Computed values

CuAg₄, (0001)-oriented slab, thickness ≈ 11 Å, indexed as {111} in the underlying cubic cell, Pd substituted for the outermost Ag
functional: GGA-PBEsol
average nearest-neighbour interatomic distance: 2.708 Å
out-of-plane distance between the outermost atoms: 8.710 Å
first-neighbor distance from a substitutional site to the film's host atoms: 2.778 Å

Ru₃Nb₂Ti(101̄0) surface in #164, 3.8 Å thick layer
functional: r²SCAN
remark: doubtful
N(E) within ~0.2 eV of EF: 0.838 states/eV per atom

Sc2CoIn in P4/mmm
functional: r²SCAN
volume: 19 Å³ per atom

Mg₂SrO₃(010) surface in #71, 4.1 Å thick layer
functional: MVS
conduction band minimum below the vacuum level: 1.1 eV

Zn₂SrGeSi in #107
functional: N12
remark: doubtful: it includes the strain energy of another functional's geometry
E_f: -0.3 eV/atom

TiCaO₃(101̄1) surface in #148, 8.7 Å thick layer
functional: LDA
conduction band minimum below the vacuum level: 1.6 eV

WCrInScO₈ in #156
functional: LDA+U
remark: doubtful
harmonic average of the effective mass of holes over crystal directions: 1.427 m0

fergusonite TaLuO₄ in #15, Hf on the Lu site (HfLu), substituted fraction x = 1/4
functional: HSE
length of lattice vector a: 6.867 Å
b-axis lattice constant: 10.74 Å
c lattice constant: 5.031 Å
⟨d⟩ from the doped site to its 8 NNs: 2.222 Å
volumetric strain based on volume per atom: -1.928 %